AgSnF6 (P-1) | r2SCAN+DMFT at 600 K, paramagnetic | largest instantaneous local magnetic moment along one axis from DMFT: 0.96 μ_B | largest long-lived local moment along one axis in paramagnetic DMFT: 0.92 μ_B | paramagnetic bandgap E_g calculated with DMFT: 4.8 eV
Ba4InSbO8 (Cmmm) | DFT-r2SCAN | total magnetic moment per atom: 0.00 μB/atom
SrSn3Te4 (P4/mmm) | r2SCAN+rVV10 | shear modulus G: 20 GPa | elastic modulus: 51 GPa
CuSn2As3 (Cc) | optB86b-vdW | total magnetic moment per atom: 0.00 μB/atom
Cs2Li3GaO4 (Ibam), (001) surface | DFT-r2SCAN | ionisation energy: 2.33 eV
Hf2Ni3Al5 (Cmc21), (061) surface, no spin | DFT-r2SCAN | surface formation energy: 2.09 J m⁻²
MgBeSe2 (I-42d), (101) slab | DFT-r2SCAN | surface formation energy: 0.65 J m⁻²
ZnAlON (Pmc21) | DD-r2SCANH with spin-orbit coupling | smallest vertical gap relative to the band gap E_g, both from DD-r2SCANH: 0.44 eV
Cr2Th3N6 (I4/mmm) | DFT-r2SCAN | atomic volume: 13.2 Å³ per atom
A15 Ta3Sn, (100) slab | DFT-r2SCAN | surface formation energy: 2.26 J m⁻²
Na4RuO4 (P-1) | DFT-r2SCAN | E_f: -1.41 eV/atom
lithium tetracyanoborate (P-43m) | G0W0 with the Bethe-Salpeter equation (from r2SCAN) (remark: estimated for the indirect exciton, with the direct one at 7.06 eV) | computed optical bandgap at the G0W0/BSE level: 6.94 eV
alpha-tin (Fd-3m) | DFT-r2SCAN | E_f: 0.00 eV/atom [measured: formation enthalpy = -0.5 kcal/mol (gray, 298 K)]
Ag2MgSiSe4 (I-4) | r2SCAN+rVV10 | minimum optical phonon frequency at q = 0: 15 cm⁻¹ | top of the phonon spectrum at Γ with the LO–TO correction applied: 424 cm⁻¹
α-cesium monoantimonide | DFT-HSE06 | computed band-gap energy: 1.09 eV [measured: band gap = 0.8 eV]
Sr2Nb5O9 (P4/mmm) | the RPA on formation and cohesion (on r2SCAN's orbitals) | RPA atomization energy per atom: 6.47 eV/atom | E_f (RPA): -2.72 eV/atom
CaLaFeWO6 (P1) | r2SCAN+U | shear modulus G: 56 GPa | elastic modulus: 151 GPa
MgPdTe (F-43m) | the RPA on a second structure type (on r2SCAN's orbitals) | random phase approximation (RPA) energy difference, ZrBeSi prototype minus this structure: 288 meV/atom
wurtzite lithium bromide | DFT-r2SCAN | shear modulus G: 7 GPa | elastic modulus: 19 GPa [measured: LiBr (NaCl structure, Fm-3m): shear modulus = 15.02 GPa (polycrystal, 298 K, Voigt-Reuss-Hill average of single-crystal constants, from single-crystal elastic constants), Young's modulus = 37.67 GPa (polycrystal, 298 K, Voigt-Reuss-Hill average of single-crystal constants, from single-crystal elastic constants)]
Cu3HfSe4 (P-43m) | DFT-r2SCAN | atomic volume: 23.0 Å³ per atom
AcFe2H6 (P6/mmm), (10-11) slab | DFT-r2SCAN | surface formation energy: 0.80 J m⁻²
ordered InTe0.5Se0.5 (P-6m2) | r2SCAN+rVV10 | total magnetic moment per atom: 0.00 μB/atom
MgHgSn2P4 (I-4) | DFT-HSE06 | computed lowest direct bandgap: 1.35 eV
2H-barium nickelate | r2SCAN+U | mass per unit volume: 6.13 g/cm3 | energy relative to the most stable decomposition products: -69 meV/atom
Ca4HgO5 (C2/m) | DFT-r2SCAN | bulk elastic modulus: 118 GPa
Ra3Ge4P6 (P21/m) | DFT-r2SCAN | E_f: -0.64 eV/atom
AgZn2GaS4 (I-42m) | a fit to the RPA's screening (on r2SCAN's bands) | screening wavenumber: 1.27 Å⁻¹
TlAg2GaSe4 (I-4) | r2SCAN+rVV10, harmonic | r2SCAN frequency of the lowest optical mode at Γ (negative values denote imaginary frequencies): 17 cm⁻¹ | maximum Γ-point phonon frequency ω_max (r²SCAN, no non-analytic term correction): 239 cm⁻¹ | min. cell-doubling phonon freq. (r2SCAN, imaginary as negative): 18 cm⁻¹ | frequency of the leading phonon instability in r²SCAN (negative, 0 if no mode is unstable): 0 cm⁻¹ | maximum phonon frequency (r2SCAN): 248 cm⁻¹ | centre of gravity of the r²SCAN vibrational density of states: 123 cm⁻¹
Na2CuAs (Cmcm) | AFQMC on cohesion (with the RPA's size correction) | AFQMC cohesive energy: 2.669 eV/atom | proportion of the cohesion energy arising from correlation effects: 54 %
Y3VO6 (R-3) | DFT-HSE06 | computed band-gap energy: 3.09 eV
Ga2SiS (I-42d) | r2SCAN+rVV10 | bulk elastic modulus: 71 GPa
BaCo2Ge2 (I4/mmm), (001) surface | DFT-r2SCAN | surface formation energy: 0.82 J m⁻²